| Compound | Space group | System | Theory | Remark | Result |
|---|---|---|---|---|---|
| PbB₂Se₂S₂ | C2 | - | PET-OMAD-S (machine-learned potential) | - | formation energy -0.36 eV per atom |
| Pt₄Ti₃ | I4/mmm | +0.8% uniaxial deformation along [100] | r2SCAN | - | lattice constant c 19.89 Å; density 13.75 g/cm³; mean distance to the nearest neighbour 2.632 Å; shortest distance from Ti to its first shell of neighbours 2.580 Å; longest distance from Ti to its first shell of neighbours 3.372 Å; mean transverse strain -0.335 % |
| AuPt₅ | P4/mmm | (001) biaxial strain, ε = +1.2% | EAM (force field) | - | volume 16.1 Å³ per atom |
| ZnPdSr₂ | R3m | - | PBEsol | without LO-TO splitting | highest zone-center phonon 193 cm⁻¹ |
| ordered GaP₀.₆Sb₀.₄ | Imm2 | - | PET-OMAD-S (machine-learned potential) | - | formation energy -0.25 eV per atom |
| ZnNi₂Sc₃ | P4/mmm | - | N12 | - | calculated band gap 0.00 eV |
| SnSr₂I₆ | C2/m | - | r²SCAN+rVV10 | - | volume 43.9 Å³ per atom |
| HfTaCN | R3m | - | PBEsol | - | volume 11.2 Å³ per atom |